First-principles data

Compound, Symmetry, Theory, V/N [Å³/atom]
Hf11MoN16, P2, HSEsol, 10.4